Formula	Space group	System	Theory	Remark	Quadrupole coupling eQVzz/h of ²⁵Mg [MHz]	Net spin on the atom (in its Voronoi cell) [electrons]
4H-SiC	P63mc	Mg on Si's site next to P on C's site, 4H polytype, charge 0, spin 1/2, on the quasi-cubic site of C and the quasi-cubic site of Si, about Cs symmetry, nucleus: Mg with 4 C at 2.03 to 2.53 Å and 1 P at 2.34 Å, part of the defect, 2.13 Å from the atom with the most spin	PBEsol on HSE06 geometries	-	-13.9	0.043
rock-salt magnesia	-	nearest-neighbor Sc_Mg–H_i pair, charge +1, spin 1/2, about C3v symmetry, nucleus: Mg with 6 O at 2.06 to 2.14 Å, 3.62 Å from the atom with the most spin, mean of 6 alike	PBEsol on HSE06 geometries	this charge is never the stable one	-1.72	0.003